First-principles data

* amorphous SiO2 with 4.1 OH/nm², reaction [C11H19O2]* + HfCp(NMe2)3 → NMe2* + [C11H19O2]Hf(C5H5)(NMe2)2 (HfCp(NMe2)3 = (cyclopentadienyl)tris(dimethylamido)hafnium) at a full inhibitor layer of 2,2,6,6-tetramethyl-3,5-heptanedione (enol) (bound by Hthd + OH* → C11H19O2* + H2O; 1.4 per nm²), 1.45 nm² cell: optB88-vdW//r²SCAN+rVV10 (remark: not checked against measurements; from a constrained structure, not a true saddle; one patch of a glass that a learned potential made; the reference layer relaxed to a lower form; the slab has a lower form) transition-state energy (relative to the separated reactants) 3.00 eV, activation barrier (from the adsorbed state) 4.21 eV